{"compound": "H-covered Si(001)-2×1, strained by −3.0% in its plane", "system": "reaction H* + H* → H2(g) (recombinative desorption) at the two atoms of one dimer (Si-H and Si-H), surface supercell of 2.22 nm²", "method": "r2SCAN+rVV10", "R(H-H) in the transition-state geometry, new bond [Å]": 0.99, "TS bond length of the shorter of the two Si–H bonds that are cleaved [Å]": 1.67, "R(Si-H) in the transition-state geometry, longer of the two bonds broken [Å]": 2.10, "lower bound on the imaginary frequency of the transition state [1/cm]": 924}